| compound | case | theory | rise of the W (at 16.19 fs) [Å] | rise of the W (at 31.59 fs) [Å] | rise of the W (at 48.99 fs) [Å] | rise of the W (at 69.98 fs) [Å] | rise of the W (at 96.1 fs) [Å] | rise of the W (at 129.1 fs) [Å] |
|---|---|---|---|---|---|---|---|---|
| initially bare W(110), then modified (added H: 14.2 per nm²) | recoil ejection of W from the surface, kick along the outward normal to the W atom, which has 10 W-W and 3 W-H bonds to the surface and lies 1.10 Å below the highest atom, 0.85 nm² cell at 0 K, one trajectory after a recoil of 11.39 eV | r2SCAN molecular dynamics | 0.55 | 1.02 | 1.51 | 2.02 | 2.53 | 3.03 |